GGA-PBEsol run on LiC6 in P6/mmm, (10-10) surface, 3.7 Å film finished: average nearest-neighbor distance = 1.465 angstrom, film thickness (nucleus to nucleus) = 2.353 angstrom, minimum atomic pair distance r_min = 1.289 angstrom
LDA run on GaAl₂ in #139, (001) slab, 11.7 Å thick film (remark: doubtful) finished: near-Fermi-level density of states (DOS, window half-width ≈ 0.2 eV) = 0.387 states/eV per atom
GGA-PBEsol run on CaCo₂As₂ in #139 finished: enthalpy of formation = -0.63 eV/atom
GGA-PBEsol run on α-cristobalite SiO₂, neutral interstitial H atom, simulation box of 24 atoms (remark: doubtful) finished: largest local spin magnetic moment μ_spin = 0.365 μ_B
LDA run on TiPd4Te6Se4 in P3m1, I substituting for Te (site 1 of 6), 16.7% I finished: near-Fermi-level density of states (DOS, window half-width ≈ 0.4 eV) = 0.555 states/eV per atom
GGA-PBE run on Mg2AlIn in P2/m, Si substituting for Al, 1 in 8 finished: near-Fermi-level density of states (DOS, window half-width ≈ 0.4 eV) = 0.383 states/eV per atom
revTPSS run on O3-NaTiO2 in R-3m finished: near-Fermi-level density of states (DOS, window half-width ≈ 0.4 eV) = 0.487 states/eV per atom
GGA-PBEsol run on delafossite CuInO2 in R-3m, neutral O vacancy, 28-atom cell finished: computed largest energy gap near the Fermi level = 1.194 eV, computed energy separation between the highest filled and lowest empty states = 1.194 eV